DFT results

When Pt on N's site in Nb4N3 (I4/mmm) (the lowest of the inequivalent sites) is calculated with r2SCAN meta-GGA, the partial charge on platinum from Bader analysis is -1.56 e, the atomic magnetic moment of platinum is 0 μB, the V$_{rel}$ is 16.8 Å^3, the closest Pt-Nb contact is 2.44 Å and the closest Pt-N contact is 3.10 Å.

We ran r2SCAN on r2SCAN+rVV10 geometries on a surface Pt atom (bonded to 9 Pt, and to C of the adsorbate; 0.2 Å above the adsorbate-free surface's top heavy atom) beside the adsorbed product of the step ZnEt2 → ZnEt* + Et* on pristine platinum (111) substrate (coverage 0.94 per nm²) (remark: the program warned about the relaxation's electronic state; the product may have lower forms) and found that its Pt Bader charge (ground state) is 0.06 e and its Bader atomic charge q(Pt) in the core-hole final state, hole charge counted is 0.08 e.

We ran r2SCAN meta-GGA on Pt_Ni in a-Ni$_{60}$Nb$_{40}$ (mean over sites) (remark: a learned potential made the glass) and found that its Bader partial charge of platinum is -1.36 e, its V$_{B}$(Pt) is 19.7 Å^3, its local moment on the Pt atom is 0 μB and its distance from Pt to its nearest neighbor is 2.45 Å.

When a Pt atom (in a molecule with no bond to the surface; bonded to 8 C) of intact adsorbed Pt(MeCp)Me3 on (0001)-oriented α-Al$_{2}$O$_{3}$ with its surface hydroxylated to 15.3 bridging OH per nm² (coverage 0.73 per nm²) is calculated with r2SCAN on r2SCAN+rVV10 geometries, the Pt Bader charge (ground state) is 0.47 e, the Bader atomic charge q(Pt) in the core-hole final state, hole charge counted is 0.44 e and the core-hole-induced increase in the adsorbate's Bader electron count (overestimates CT) is 0.06.

When an extra Pt atom in amorphous NbN (relaxed from the largest voids, mean over sites) is calculated with r2SCAN meta-GGA (remark: a learned potential made the glass), the net Bader charge on Pt in the relaxed resting position is -0.73 e, the Bader volume of Pt at its equilibrium site is 20.9 Å^3, the μ(Pt) at the equilibrium site is 0 μB and the d$_{NN}$ of Pt at its relaxed site is 2.13 Å.

We ran r2SCAN meta-GGA on vacancy-mediated Pt diffusion in hexagonal rhenium (P6$_{3}$/mmc, #194) (on Re's site, paired with a vacancy of Re) and found that its Bader atomic charge of platinum in the transition-state configuration is -0.72 e, its Pt magnetic moment at the saddle point is 0 μB, its saddle-point relaxation volume is -1.7 Å^3 and its shortest Pt-Re interatomic distance at the saddle point is 2.57 Å.

When vacancy-mediated Pt diffusion in orthorhombic zirconium disilicide (Cmcm, #63) (on Zr's site, paired with a vacancy of Zr, axes c < a < b) is calculated with r2SCAN meta-GGA, the Bader atomic charge of platinum in the transition-state configuration is -1.89 e, the Pt magnetic moment at the saddle point is 0 μB, the saddle-point relaxation volume is 6.8 Å^3, the shortest Pt-Si interatomic distance at the saddle point is 2.27 Å and the shortest Pt-Zr interatomic distance at the saddle point is 2.92 Å.